Crystal; Space group; Case; Functional; Remark; Result
N2O on hydroxylated β-phase Ga2O3(010), 5.8 terminal and 5.8 bridging OH per nm²; -; adsorbed without dissociation, 0.73/nm²; r2SCAN+rVV10; -; "adsorption-induced deformation energy of the surface 0.02 eV; energy cost of distorting the adsorbate from its free geometry to its adsorbed geometry 0.00 eV; adsorbate-surface interaction energy E_int at the adsorbed geometry -0.43 eV; E_ads,nl (nonlocal dispersion part of the adsorption energy) -0.20 eV; ΔZPE_ads 0.03 eV; harmonic wavenumber of the highest-frequency adsorbate mode 2348 cm^-1"
Si-terminated MoSi2(10-11) slab (hexagonal bulk structure) with CH3Cl adsorbed; -; -; rev-vdW-DF2; this method missed its lab check; "adsorption energy, with more negative values meaning stronger binding -0.36 eV; reaction energy to form it from the gases CH4, HCl and H2 0.49 eV"
Si; -; In-Al pair (InSi–AlSi), charge -1, spin 1/2, about C3v symmetry, nucleus: Si with 3 Si at 2.34 to 2.35 Å and 1 Al at 2.39 Å, 2.39 Å from the atom with the most spin, mean of 3 alike; r2SCAN on HSE06 geometries; -; ∫(ρ↑ − ρ↓) dV over the atom's Voronoi cell 0.024 electrons
H adsorbed on Ir(100); -; most favorable site, 1.7 H atoms nm⁻²; rev-vdW-DF2; "the real surface reconstructs, unlike this one; not fully relaxed"; "wavenumber ν̃ of the lowest of three localised hydrogen vibrations in a static lattice 421 cm^-1; frequency ν of the second stiffest of the three localized H modes with the host held fixed 884 cm^-1; vibrational wavenumber of H in the frozen host (highest of its three modes) 1368 cm^-1"
Mo3Si; Pm-3n; off-center Cl on Mo's site; r2SCAN meta-GGA; not checked against measurements; "ΔEf relative to the most stable Cl site (Mo-rich limit set by E_f = 0 for a native defect) 1.39 eV; ΔEf relative to the most stable Cl site (Si-rich limit set by E_f = 0 for a native defect) 0.00 eV; formation energy above that of the most favorable Cl site, for chemical potentials at the middle of their allowed range 0.00 eV"
InGaZnO4 in the amorphous phase; -; Ga atom (bonded to 4 O at 1.82 to 1.86 Å), defect-free quenched configuration #4; HSE06 on r2SCAN geometries; "such values missed their lab check; a learned potential made the glass"; ⁷¹Ga QCC (C_Q) -12.4 MHz
gas-phase ion-pair formation e⁻ + CuCp(thf) → CuCp⁻ + THF⁺ + e⁻; -; thf: tetrahydrofuran; r2SCAN-D4//ωB97X-D3(BJ); "not checked against measurements; a structure keeps a stray imaginary mode"; thermochemical onset at 0 K 9.16 eV
neutral P atom interacting with a neutral Ag atom in vacuum; -; lab energies for Ag on stationary P, classical scattering off the repulsive wall of the lowest electronic state found; scalar-relativistic r2SCAN; not checked against measurements; "nuclear stopping cross section at 448 eV 575 eV Å²; nuclear stopping cross section at 1345 eV 1080 eV Å²; nuclear stopping cross section at 4483 eV 1880 eV Å²; nuclear stopping cross section at 13448 eV 2720 eV Å²"
GaN; -; F-F pair (FN–FN), charge-state-specific ground-state geometry; HSE06 hybrid DFT; not checked against measurements; "lowest eigenvalue of the elastic dipole tensor in charge state 0 (positive for lattice expansion) 1.9 eV; intermediate eigenvalue of the elastic dipole tensor in charge state 0 (positive for lattice expansion) 13.3 eV; highest principal component of the elastic dipole tensor, P_max (charge state 0, positive for expansion of the host) 20.2 eV"
Rh/TaN/Rh trilayer of fcc Rh(111) and Ta-terminated rock-salt TaN(111), 3 atomic planes thick; -; written from the bottom layer up, lattice-matched with 4:3:4 surface cells, strains up to 0.1%, close-packed rows misoriented by 30° at the lower interface and 30° at the upper, upper lead a twin of the lower; r2SCAN meta-GGA; an idealized interface; "interfacial interlayer distance at the upper TaN/Rh interface 2.16 Å; nearest-neighbor N-Rh distance (shortest) across the upper TaN/Rh interface 3.52 Å; nearest-neighbor Ta-Rh distance (shortest) across the upper TaN/Rh interface 2.41 Å"
the gas-phase dissociative ionization e⁻ + Co(SiH3)(CO)4 → Co(SiH3)(CO)3 + CO⁺ + 2 e⁻; -; -; PBE0-D3(BJ)//ωB97X-D3(BJ); not checked against measurements; thermochemical onset at 0 K 15.57 eV
Mo; Im-3m; interstitial N atom (N_i), p(NH3) = p(H2) = 1 bar, assuming no compound formation; r2SCAN+rVV10 on rescaled r2SCAN geometries; the same calculation in r2SCAN missed its lab check on heats of solution; "common logarithm of the equilibrium N-to-host atom ratio in solid solution at 100 °C -13.6; common logarithm of the equilibrium N-to-host atom ratio in solid solution at 400 °C -6.7; common logarithm of the equilibrium N-to-host atom ratio in solid solution at 800 °C -3.3"
gas-phase reaction Hf(MeCp)(OtBu)3 → Hf(MeCp)(OH)(OtBu)2 + Me2C=CH2; -; -; ωB97M-V//PBE0-D3(BJ); not checked against measurements; "reaction enthalpy at 298 K 76.1 kJ mol⁻¹; reaction Gibbs energy, ΔrG, at T = 298 K and p = 1 bar 21 kJ mol⁻¹; reaction Gibbs energy, ΔrG, at T = 500 K and p = 1 bar -19 kJ mol⁻¹; reaction Gibbs energy, ΔrG, at T = 700 K and p = 1 bar -60 kJ mol⁻¹"
methylated amorphous SiO2 with 2.8 Si-CH3/nm² and 1.4 OH/nm² (model of SiOCH); -; hydridodimethylaluminium adsorbed, 1.45 nm² periodic slab model; transition-state theory on ωB97M-V//r2SCAN+rVV10; "not checked against measurements; one patch of a glass that a learned potential made; the slab may have a lower form"; "Arrhenius E_des for intact molecular desorption at 250 °C 0.99 eV; log10 of the rate coefficient for molecular desorption in s⁻¹ at 150 °C 5.8; log10 of the rate coefficient for molecular desorption in s⁻¹ at 250 °C 8.1; log10 of the rate coefficient for molecular desorption in s⁻¹ at 350 °C 9.6; log10 of the rate coefficient for molecular desorption in s⁻¹ at 450 °C 10.7"
Ta2O5 glass; -; reaction Ta-O + HF → Ta-F + H-O of one molecule with one Ta-O bond, at a typical 2.07 Å bond making Ta–O–Ta angles of 106° and 106°, target Ta bonded to 6 O, leaving O to 3 Ta; r2SCAN+rVV10; "a learned potential made the glass; other bonds change too; the attacked bond doesn't fully break"; reaction-energy zero-point correction ΔZPE (free gas and pristine glass as reference) 0.12 eV
4H-SiC; -; vacancy-vacancy pair (VC–VC), both on k sites of C, spin moment 1 μB in charge state -1 and 0 μB in charge state -2; HSE06 hybrid DFT; such energies were too low in their lab check; "vertical optical transition energy for electron ionization at q = -2 0.79 eV; vertical emission energy for radiative hole capture at charge state -2 2.35 eV"